Calculated properties

[PET-OMat-S (machine-learned potential)] CsCaInBr6 (space group P312): minimum optical phonon frequency ω_min at the Γ point (imaginary modes negative) = 24.65 cm⁻¹
[LAK] MgYCo2Cu2 (space group Imm2) (remark: doubtful: it includes the strain energy of another functional's geometry): mixing energy relative to MgYCu4 and MgYCo4 in the F-43m structure = 69.86 meV per atom
[PBEsol] Ti5Co7 (space group P-3m1): minimum optical phonon frequency ω_min at the Γ point (imaginary modes negative) = 72.16 cm⁻¹
[PBEsol] MnFe7B8 (space group Cm): calculated energy band gap = 0.0 eV